First-principles data

AK13 predicts that CaB2SiO6 [R-3] has a conduction-band effective mass of 2.02 mₑ.
MVS predicts that trigonal KLiZnTe₂ [P3m1] has a conduction-band effective mass of 0.22 mₑ.
GGA-PBEsol gives Li4HfPtO6 [C2] a conduction-band effective mass of 2.19 mₑ.
r²SCAN predicts that hexagonal RbTaSe₂ [P6̄m2] has a conduction-band effective mass of 0.59 mₑ.